{"compound": "Bi3SbS2Se2Te2", "space_group": "Cm", "method": "PBEsol+D3", "remark": "doubtful: it includes the strain energy of another functional's geometry", "energy of mixing ΔE_mix (reference states: Sb2SSeTe and Bi2SSeTe, both in space group C2/m) [meV per atom]": -1.353}